Relaxed structures from a DFT study of the etch step ClF3(g) → ClF (on 1 Si) + 2 F (each on 1 Si) (ClF3 breaking its Cl-F bond) on bare β-Si3N4(0001)

They can include metastable forms, forms that only their symmetry keeps from distorting, and reference structures, such as a clean host or a free molecule. Many lattices were held, and may come from another functional. Learned potentials proposed many of the starting structures, and made any amorphous part.

A slab (1 Cl, 3 F, 18 H, 60 N and 45 Si atoms), relaxed in r2SCAN+rVV10 with the first 60 atoms held:
127
Lattice="13.1581 0 0 -6.5791 11.3953 0 0 0 25" pbc="T T F"
H 10.907 0.976 6
H 6.859 1.361 6
H 1.971 1.461 6
H 4.328 4.775 6
H 0.28 5.159 6
H 8.55 5.26 6
H -2.251 8.573 6
H 6.859 8.958 6
H 1.971 9.058 6
H 4.546 1.866 6.36
H -0.657 2.727 6.36
H 9.269 3.005 6.359
H -2.033 5.664 6.36
H 5.922 6.525 6.36
H 2.689 6.803 6.359
H 4.546 9.463 6.36
H -0.657 10.323 6.36
H -3.89 10.602 6.359
N 8.772 0 7.197
Si 10.487 0.212 7.197
Si 7.731 1.379 7.197
Si 1.52 2.207 7.197
N -0.203 2.392 7.197
N 4.609 2.426 7.197
N 8.752 2.779 7.197
N 2.193 3.798 7.197
Si 3.908 4.011 7.197
Si 1.152 5.177 7.197
Si 8.099 6.006 7.197
N -1.97 6.225 7.197
N 6.376 6.191 7.197
N 2.173 6.577 7.197
N -4.386 7.597 7.197
Si -2.672 7.809 7.197
Si 7.731 8.975 7.197
Si 1.52 9.804 7.197
N -0.203 9.989 7.197
N 4.609 10.023 7.197
N -4.406 10.375 7.197
N 4.386 0 8.649
N 10.985 1.02 8.649
N 1.97 1.372 8.649
N 6.783 1.406 8.649
Si 5.059 1.591 8.649
Si -1.152 2.42 8.649
Si 9.251 3.586 8.649
N -2.193 3.799 8.649
N 4.406 4.818 8.649
N 0.203 5.205 8.649
N 8.549 5.171 8.649
Si -1.52 5.389 8.649
Si 5.427 6.218 8.649
Si 2.672 7.384 8.649
N 4.386 7.597 8.649
N -2.173 8.617 8.649
N 1.97 8.969 8.649
N 6.782 9.003 8.649
Si 5.059 9.188 8.649
Si -1.152 10.017 8.649
Si -3.908 11.183 8.649
N 8.777 0 10.123
Si 10.511 0.182 10.073
Si 7.752 1.406 10.068
Si 1.483 2.192 10.113
N -0.233 2.367 10.099
N 4.656 2.42 10.106
N 8.749 2.812 10.104
N 2.193 3.79 10.111
Si 3.918 3.981 10.068
Si 1.169 5.196 10.067
Si 8.073 6.018 10.066
N -1.937 6.214 10.095
N 6.348 6.16 10.107
N 2.155 6.617 10.106
N -4.383 7.606 10.121
Si -2.644 7.791 10.117
Si 7.744 9.006 10.091
Si 1.483 9.805 10.071
N -0.232 9.964 10.106
N 4.652 10.009 10.108
N -4.413 10.417 10.111
N 10.925 1.038 11.538
N 6.828 1.357 11.545
N 4.311 4.827 11.538
N 0.221 5.125 11.53
N 8.597 5.219 11.524
N 2.027 9.038 11.54
N 4.401 0.018 11.579
N 1.979 1.422 11.594
Si 5.092 1.597 11.627
Si -1.145 2.425 11.62
Si 9.249 3.61 11.619
N -2.194 3.8 11.578
Si -1.517 5.394 11.611
Si 5.405 6.192 11.628
Si 2.662 7.403 11.629
N 4.379 7.583 11.59
N -2.212 8.602 11.596
N 6.805 8.933 11.563
Si 5.072 9.162 11.625
Si -1.172 10.005 11.635
Si -3.891 11.23 11.606
Si 10.47 0.006 12.804
Si 7.962 1.475 12.801
Si 3.827 3.781 12.793
Si 1.364 5.244 12.783
Si 7.929 6.141 12.782
Si 1.38 9.983 12.793
Si 7.89 8.954 12.892
N -4.315 10.296 12.94
N -0.236 2.353 12.997
N 4.671 2.434 13.011
N 8.773 2.838 13.029
N 6.34 6.134 13.011
N -1.904 6.219 12.985
N 2.135 6.633 13.013
N 4.584 9.975 13.006
N -0.198 10.084 12.997
Si 1.4 2.206 13.067
Si -2.609 7.708 13.072
N 2.175 3.815 13.23
N 8.777 7.527 13.228
N 8.801 0.033 13.268
F 1.973 1.422 14.311
F -2.206 8.566 14.328
Cl -5.823 10.18 14.537
F 6.104 9.712 15.686

A slab (1 Cl, 3 F, 18 H, 60 N and 45 Si atoms), relaxed in r2SCAN+rVV10 with the first 60 atoms held:
127
Lattice="13.1581 0 0 -6.5791 11.3953 0 0 0 25" pbc="T T F"
H 10.907 0.976 6
H 6.859 1.361 6
H 1.971 1.461 6
H 4.328 4.775 6
H 0.28 5.159 6
H 8.55 5.26 6
H -2.251 8.573 6
H 6.859 8.958 6
H 1.971 9.058 6
H 4.546 1.866 6.36
H -0.657 2.727 6.36
H 9.269 3.005 6.359
H -2.033 5.664 6.36
H 5.922 6.525 6.36
H 2.689 6.803 6.359
H 4.546 9.463 6.36
H -0.657 10.323 6.36
H -3.89 10.602 6.359
N 8.772 0 7.197
Si 10.487 0.212 7.197
Si 7.731 1.379 7.197
Si 1.52 2.207 7.197
N -0.203 2.392 7.197
N 4.609 2.426 7.197
N 8.752 2.779 7.197
N 2.193 3.798 7.197
Si 3.908 4.011 7.197
Si 1.152 5.177 7.197
Si 8.099 6.006 7.197
N -1.97 6.225 7.197
N 6.376 6.191 7.197
N 2.173 6.577 7.197
N -4.386 7.597 7.197
Si -2.672 7.809 7.197
Si 7.731 8.975 7.197
Si 1.52 9.804 7.197
N -0.203 9.989 7.197
N 4.609 10.023 7.197
N -4.406 10.375 7.197
N 4.386 0 8.649
N 10.985 1.02 8.649
N 1.97 1.372 8.649
N 6.783 1.406 8.649
Si 5.059 1.591 8.649
Si -1.152 2.42 8.649
Si 9.251 3.586 8.649
N -2.193 3.799 8.649
N 4.406 4.818 8.649
N 0.203 5.205 8.649
N 8.549 5.171 8.649
Si -1.52 5.389 8.649
Si 5.427 6.218 8.649
Si 2.672 7.384 8.649
N 4.386 7.597 8.649
N -2.173 8.617 8.649
N 1.97 8.969 8.649
N 6.782 9.003 8.649
Si 5.059 9.188 8.649
Si -1.152 10.017 8.649
Si -3.908 11.183 8.649
N 8.777 0.004 10.124
Si 10.508 0.183 10.072
Si 7.75 1.407 10.071
Si 1.485 2.191 10.114
N -0.235 2.373 10.103
N 4.651 2.418 10.106
N 8.753 2.814 10.109
N 2.192 3.786 10.117
Si 3.918 3.981 10.068
Si 1.175 5.194 10.064
Si 8.074 6.018 10.068
N -1.94 6.216 10.094
N 6.35 6.158 10.108
N 2.153 6.617 10.106
N -4.383 7.606 10.126
Si -2.652 7.796 10.112
Si 7.739 9.004 10.093
Si 1.487 9.807 10.071
N -0.23 9.964 10.105
N 4.652 10.014 10.107
N -4.411 10.411 10.111
N 10.923 1.044 11.54
N 6.822 1.358 11.543
N 4.31 4.831 11.533
N 0.223 5.127 11.531
N 8.607 5.226 11.53
N 2.025 9.042 11.537
N 4.398 0.012 11.572
N 1.97 1.407 11.599
Si 5.087 1.593 11.628
Si -1.155 2.424 11.611
Si 9.234 3.608 11.63
N -2.197 3.811 11.626
Si -1.502 5.379 11.567
Si 5.396 6.198 11.624
Si 2.661 7.412 11.629
N 4.375 7.588 11.578
N -2.19 8.591 11.598
N 6.798 8.929 11.56
Si 5.067 9.165 11.624
Si -1.157 10.014 11.634
Si -3.889 11.21 11.613
Si 10.462 0.003 12.802
Si 7.949 1.477 12.804
Si 3.842 3.788 12.791
Si 1.382 5.257 12.775
Si 7.899 6.131 12.777
Si 1.376 9.982 12.793
Si 7.869 8.954 12.891
N -4.29 10.26 12.946
N -0.215 2.321 12.988
N 4.65 2.421 13.013
N 8.756 2.84 13.04
N 6.317 6.144 13.021
N -1.856 6.288 12.955
N 2.141 6.644 13.02
N 4.578 9.978 13.006
N -0.2 10.084 13.006
Si 1.442 2.207 13.069
Si -2.661 7.778 13.069
N 2.18 3.822 13.229
N 8.763 7.513 13.235
N 8.794 0.035 13.267
F 1.986 1.422 14.322
F -2.22 8.565 14.353
Cl -5.822 10.169 14.548
F 6.108 9.736 15.721
